Computed values

Calculations on sulfur substituting for oxygen in monoclinic gallium sesquioxide (threefold (two octahedral Ga neighbors) O site, charge +2, S relaxed off the site) with PBEsol yield a sulfur–gallium separation (3rd closest Ga atom neighbouring S or its initial position) of 2.66 Å and a stretching constant k(S–Ga) for the 3rd nearest Ga among atoms neighboring S or its starting site of 1.7 eV/Å².